Within r²SCAN, BeMg$_{3}$S$_{3}$Se (#160) (remark: doubtful) is found to have an electron band mass of 0.42 m_e. Within LDA, RbLi2F3 (I4/mmm) is found to have an electron band mass of 0.56 m_e. Within HISS+SOC, the thallium tin magnesium telluride Tl$_{2}$SnMg$_{2}$Te$_{4}$ (#12) (remark: doubtful) is found to have an electron band mass of 0.54 m_e. the magnesium zinc aluminum oxide MgZnAl$_{4}$O$_{8}$ (#160) was studied in r²SCAN, where its electron band mass equals 0.38 m_e. Within r²SCAN, Ag$_{2}$CdSnS$_{3}$Se (#8) is found to have an electron band mass of 0.11 m_e. Ga$_{3}$BP$_{4}$ (#38) was studied in r²SCAN, where its electron band mass equals 0.36 m_e. Within SOGGA, the tin zirconium selenide Sn$_{3}$ZrSe$_{8}$ (#164) is found to have an electron band mass of 0.44 m_e. Within GGA-PBEsol, the lithium copper scandium sulfide LiCuSc$_{2}$S$_{4}$ (#121) is found to have an electron band mass of 1.28 m_e. B$_{3}$NP$_{2}$ (#44) was studied in GGA-PBEsol, where its electron band mass equals 0.38 m_e. the magnesium mercury oxide Mg$_{3}$HgO$_{4}$ (#44) was studied in GGA-PBEsol, where its electron band mass equals 0.24 m_e. RbKAu$_{2}$SeS (#38) was studied in PBEsol+SOC, where its electron band mass equals 0.43 m_e. Within GGA-PBEsol, the potassium yttrium fluoride KYF$_{4}$ (#123) is found to have an electron band mass of 0.65 m_e.